DFT results

the mean of r²SCAN and BEEF-vdW run on O2 on Zr(0001), with oxygen at 1/2 ML finished: ΔE‡(O2 dissociation) = 0.00 eV, E_ads(O2, dissociative) = -10.95 eV, work function prior to adsorption of O2 = 4.22 eV
r²SCAN (CP2K, relaxed, arrangements: 3, cutoff ry: 1200, force limit: 0.025) run on Ge hopping along O-Si⁴⁺-O at a Si(110)/SiO2 interface, model D (around 28: Si-O-Si 158° and 135°) finished: ΔE of the hop = -0.720 eV
r²SCAN (our DFT code, free layers: 2, k points: 12, layers: 4) run on atomic oxygen on the Pd monolayer supported on Ir(111) at a strain of +1% finished: oxygen adsorption energy (θ = 1/4 ML) = -1.22 eV
CCSD(T) at the basis limit run on oxidative addition of the H3Si–SeH bond to SiH(SiH3) finished: binding energy Eb of the complex = 80.04 kJ/mol, activation barrier for insertion = -49.32 kJ/mol, net energy change from reactants to products = -234.54 kJ/mol
HSE06 + spin-orbit coupling run on P substituting for Ge in plane 4 (site 3, 2 Ge and 2 Si neighbors) at the a-Ti0.50(Si,Ge)0.50/Si0.5Ge0.5 interface, sample 22 finished: segregation energy ΔE_seg vs. bulk = -0.37 eV, change in electron Schottky barrier height = -0.663 eV
the mean of r²SCAN and BEEF-vdW run on atomic oxygen on the Rh(111) surface following a 30 L O2 exposure at 400 K finished: chemisorption energy of the last oxygen atoms added = -1.39 eV, average oxygen chemisorption energy = -1.73 eV
r²SCAN (our DFT code, free layers: 3, k points: 16, layers: 7) run on atomic oxygen on the Ru monolayer supported on Pd(111) at a strain of -2% finished: oxygen adsorption energy (θ = 1/4 ML) = -3.17 eV
HSE06 (VASP, unrelaxed, k points: 2, spin orbit: False) run on Sn for Si in plane 1 (site 1, with 2 Ti and 5 Si as neighbours) at a contact of amorphous Ti0.62Si0.38 on Si, sample 2 finished: segregation energy ΔE_seg vs. bulk = 0.34 eV, change in electron Schottky barrier height = -0.025 eV
HSE06 + spin-orbit coupling run on B_i in the a-Ti0.50(Si,Ge)0.50 layer of a contact to Si0.5Ge0.5 (site 3, coordination 3 Ti + 3 Ge + 1 Si, sample 3) finished: segregation energy ΔE_seg vs. bulk = -1.35 eV, change in electron Schottky barrier height = 0.112 eV
r2SCAN run on a Σ5(310) grain boundary in Cu with C in hole 2 and C for its roomy atom and S for its tight atom finished: segregation energy per point defect = -1.18 eV, EGB = -1.85 J/m², grain boundary excess volume = 2.00 Å
HSE06 (our DFT code, on a learned potential's structure, coarse mesh) run on a Σ5(310) grain boundary in Mo with C in hole 1 and O in hole 2 and C for its tight atom finished: segregation energy per point defect = -2.07 eV
r²SCAN (our DFT code, on a learned potential's structure, mesh ang: 32) run on Cu Σ13(320) grain boundary finished: EGB = 0.83 J/m²